## SiO<sub>2</sub>/4H-SiC (polar faces), Si atom (bonded to 4 C at 1.81 to 1.94 Å; bonded to the added C; 3.3 Å into the 4H-SiC from the interface at the Si face (0001) of 4H-SiC) at interstitial C (charge 0; spin moment 2 μB; 4.2 Å into the 4H-SiC from the interface at the Si face (0001) of 4H-SiC) in a stack
HSE06 ΔSCF results
remark: atoms' shifts narrowly missed their lab check; one small model of the interface; the mean of any spin-split line; the frozen core made Si's shifts 12% too large in test molecules
Si 2p binding energy minus its average over interior sites of the 4H-SiC without the defect: -0.16 eV

## SiO2 on Si(001) (model 3), Si atom (bonded to 1 H at 1.50 Å and 4 O at 1.68 to 1.76 Å; bonded to the added H; 3.2 Å into the amorphous SiO2 from the interface) at interstitial H (charge -1; 4.5 Å into the amorphous SiO2 from the interface) in a stack
r2SCAN ΔSCF on HSE06 geometries results
remark: atoms' shifts narrowly missed their lab check; one small model of the interface; the frozen core made Si's shifts 12% too large in test molecules; includes this model's interface dipole
BE(Si 2p) − mean BE(Si 2p inside defect-free Si): 1.85 eV